First-principles data

A neutral He interstitial in CaNi2RuO6 in R3 (40-atom cell, from the pure elements) was studied in r²SCAN (remark: doubtful), where its defect formation enthalpy ΔHf equals 1.14 eV. Within SOGGA, a neutral vacancy on the Au sublattice (V_Au) (next to 6 Ag and 6 Au) in AgAu₂ in No. 141 (24-atom cell, Ag-rich) (remark: doubtful: it includes the strain energy of another functional's geometry) is found to have a defect formation enthalpy ΔHf of 1.26 eV. Within HSE06, neutral antisite As on the Pd sublattice (As_Pd) (site 1 of 3) in ZnPd₄Ba₂As₃ in No. 115 (30-atom cell, from the pure elements) (remark: doubtful: it includes the strain energy of another functional's geometry) is found to have a defect formation enthalpy ΔHf of 1.41 eV. A neutral vacancy on the Ti sublattice (V_Ti) (site 1 of 2) in Ti₄CaO₈ in No. 166 (26-atom cell, from the pure elements) was studied in LDA (remark: doubtful: it includes the strain energy of another functional's geometry), where its defect formation enthalpy ΔHf equals 7.80 eV. Within mBEEF, neutral antisite Zr on the Li sublattice (Zr_Li) (site 2 of 2) in ZrLi₂Rb₂Te₄ in No. 5 (36-atom cell, from the pure elements) (remark: doubtful: it includes the strain energy of another functional's geometry) is found to have a defect formation enthalpy ΔHf of 1.49 eV. A neutral La vacancy in SrLa2Ag2Al7 in C2/m (36-atom cell, from the pure elements) was studied in r²SCAN+D3(BJ) (remark: doubtful: it includes the strain energy of another functional's geometry), where its defect formation enthalpy ΔHf equals 3.05 eV. Neutral antisite Sb on the Sc sublattice (Sb_Sc) in ScSrSb in No. 139 (30-atom cell, from the pure elements) was studied in PET-OMat-S (machine-learned potential), where its defect formation enthalpy ΔHf equals -0.17 eV. Within HSE06, a neutral O interstitial in YAlGe2O7 in C2 (33-atom cell, from the pure elements) is found to have a defect formation enthalpy ΔHf of 1.40 eV. A neutral vacancy on the O sublattice (V_O) (site 5 of 5) in Cu₈O₇ in No. 119 (30-atom cell, Cu-rich) was studied in PET-OMat-S (machine-learned potential), where its defect formation enthalpy ΔHf equals 0.54 eV. A neutral Se vacancy (3-fold site) in Te3Se4 in C2/m (35-atom cell, Te-rich) was studied in PET-OMat-S+D3(BJ) (machine-learned potential) (remark: doubtful: the cells may differ in a second way, such as a distortion that only some of them made, so their differences needn't come from the stated change), where its defect formation enthalpy ΔHf equals 0.82 eV. Within r²SCAN, a neutral vacancy on the Sc sublattice (V_Sc) (site 2 of 2) in BiSc₂Se in No. 160 (28-atom cell, from the pure elements) is found to have a defect formation enthalpy ΔHf of 1.68 eV. Within LDA, neutral antisite Si on the C sublattice (Si_C) in Zr₄C₂SiSn in No. 187 (32-atom cell, from the pure elements) (remark: doubtful: it includes the strain energy of another functional's geometry) is found to have a defect formation enthalpy ΔHf of 2.02 eV.